Simulation summary

(102)-oriented ordered Mg0.5Hg0.5SiP2 surface in No. 82; r²SCAN; specific surface energy: 0.83 J m⁻²
(111)-oriented cadmium(II) hydroxide surface in No. 8; r²SCAN (remark: may be polar); specific surface energy: 0.63 J m⁻²
(112)-oriented Zn2PdO4 surface in No. 91; r²SCAN; specific surface energy: 1.60 J m⁻²
(110)-oriented Lu2CdSe4 surface in No. 74; r2SCAN+rVV10; specific surface energy: 0.51 J m⁻²
(010)-oriented In4Ga2O9 surface in No. 63; r²SCAN; specific surface energy: 1.19 J m⁻²
(210)-oriented mercury pyroantimonate surface in No. 227; r²SCAN (remark: may be polar); specific surface energy: 1.51 J m⁻²
(103)-oriented ThTiN2 surface in No. 62; r²SCAN; specific surface energy: 1.77 J m⁻²
(010)-oriented beta-dibarium titanate surface; r²SCAN; specific surface energy: 0.67 J m⁻²
(0001)-oriented Ca2AsI surface in No. 166; r²SCAN; specific surface energy: 0.33 J m⁻²
Ta2NiRu in Cmcm, (221) surface; r²SCAN; specific surface energy: 2.41 J m⁻²
Lu4Hf6Ga2N5 in C2/m, (203) surface; GGA-PBEsol; specific surface energy: 1.92 J m⁻²
(001)-oriented Nb3F7 surface in No. 139; r2SCAN+rVV10; specific surface energy: 0.18 J m⁻²
(10-1)-oriented LiCuO2 surface in No. 12; r2SCAN+U+rVV10; specific surface energy: 0.48 J m⁻²
(001)-oriented Ca2BeZn3P4 surface in No. 12; r²SCAN; specific surface energy: 0.58 J m⁻²
(010)-oriented La2AlRhO6 surface in No. 26; r²SCAN (remark: may be polar); specific surface energy: 2.30 J m⁻²
(11-20)-oriented Sc2ZrWRu4 surface in No. 166; LDA; specific surface energy: 2.55 J m⁻²